DFT results

rVV10 gives ordered Ta$_{0.75}$Nb$_{0.25}$S$_2$ (R$\bar{3}$m, rhombohedral) a bulk modulus of 47 GPa.
PET-MAD-S 1.6 (machine-learned potential) predicts that SrAl$_2$Ge$_2$ (Fmmm, orthorhombic) (remark: doubtful: it relaxed to a cell whose proportions differ from the given one's by over 8%) has a bulk modulus of 52 GPa.
PET-OMAD-S (machine-learned potential) predicts that Ti10Ga6N (P-31m) has a bulk modulus of 122 GPa.
r2SCAN predicts that ZnGePAs (Cc, monoclinic) has a bulk modulus of 78 GPa.
rVV10 predicts that Sb2OSSe (C2/m) has a bulk modulus of 29 GPa.
PET-OMat-S (machine-learned potential) predicts that Cu$_4$Hg$_2$Si$_2$S$_4$TeSe$_3$ (P1, triclinic) has a bulk modulus of 62 GPa.
WC predicts that NaSr$_2$O$_6$I (Fm$\bar{3}$m, cubic) has a bulk modulus of 94 GPa.
r2SCAN gives ordered BeSn0.5Si0.5Sb1.5As0.5 (P1) a bulk modulus of 61 GPa.
PBEsol gives CsRbAgP (Ama2) a bulk modulus of 21 GPa.
PBEsol gives La$_3$ScZn$_4$ (P4/mmm, tetragonal) a bulk modulus of 57 GPa.
MACE-MPA-0 (machine-learned potential) gives Sc$_2$Ni$_3$SnGe (Pm, monoclinic) a bulk modulus of 120 GPa.
PBEsol gives Sr$_2$Zn$_2$GeSn (P$\bar{6}$m2, hexagonal) a bulk modulus of 46 GPa.
MACE-MPA-0 (machine-learned potential) gives In3GaSe4 (Pm-3m) a bulk modulus of 42 GPa.
PBEsol gives Na2Li2HfO4 (C2/m) a bulk modulus of 74 GPa.
PET-OMAD-S (machine-learned potential) gives LiLuTe$_2$ (R$\bar{3}$m, rhombohedral) a bulk modulus of 34 GPa.
PBEsol gives Ca$_2$SiSe$_4$ (Cmmm, orthorhombic) a bulk modulus of 43 GPa.
PET-MAD-S 1.6+D3(BJ) (machine-learned potential) predicts that Ba$_4$SiCl$_4$ (C2/m, monoclinic) has a bulk modulus of 20 GPa.
LDA predicts that Li$_3$TeF (Pm$\bar{3}$m, cubic) has a bulk modulus of 48 GPa.
rVV10 predicts that In2Po5 (C2/m) has a bulk modulus of 24 GPa.
r2SCAN predicts that RbKGe2H6 (Pm) has a bulk modulus of 12 GPa.
EAM (force field) gives Au2Ag3 (Immm) a bulk modulus of 126 GPa.
PBEsol predicts that MgZr2As2 (P4/mbm) has a bulk modulus of 111 GPa.
MACE-MPA-0 (machine-learned potential) gives Zr$_4$C$_2$TeSe (P$\bar{6}$m2, hexagonal) a bulk modulus of 150 GPa.
PET-OMat-S (machine-learned potential) gives BaCo$_2$F$_6$ (P$\bar{3}$1m, trigonal) a bulk modulus of 61 GPa.